Within DFT-LDA, Ni₂ZnSb (space group No. 225) is found to have a mean density of states in a window of roughly ±0.2 eV centred on EF of 0.333 states/eV per atom and an average Fermi velocity of 7.336 10⁵ m/s. Within vdW-DF3-opt1, CdZn2Ga (space group P4/mmm) (on the lattice of AuZn2Ga) is found to have a mean density of states in a window of roughly ±0.2 eV centred on EF of 0.256 states/eV per atom. Mn₃Pb (space group No. 194) was studied in optB86b-vdW, where its mean density of states in a window of roughly ±0.2 eV centred on EF equals 1.425 states/eV per atom, its degree of spin polarisation around EF equals 42.57 % and its largest local magnetic moment (spin contribution) equals 1.570 μB. Within r2SCAN meta-GGA, Ti₃AlC (space group No. 221) is found to have a mean density of states in a window of roughly ±0.2 eV centred on EF of 0.570 states/eV per atom. Within r2SCAN meta-GGA, CuZr₂ (space group No. 12) (pressurized to 2.5 GPa) is found to have a mean density of states in a window of roughly ±0.2 eV centred on EF of 0.919 states/eV per atom. Within v2-sregTM, TaWSe₂Te₂ (space group No. 156) ((0001) plane strained biaxially by +1%) is found to have a mean density of states in a window of roughly ±0.2 eV centred on EF of 0.501 states/eV per atom. Within HISS, Nb₂CrMn (space group No. 225) (-2% uniaxial deformation along [001]) is found to have a mean density of states in a window of roughly ±0.2 eV centred on EF of 0.480 states/eV per atom, an average Fermi velocity of 6.090 10⁵ m/s, an energy relative to the unstrained structure of 8.001 meV atom⁻¹ and a uniaxial stress σ (positive in tension) of -8.778 GPa. Ti2N (space group P63/mmc) was studied in DFT-LDA, where its mean density of states in a window of roughly ±0.2 eV centred on EF equals 1.097 states/eV per atom.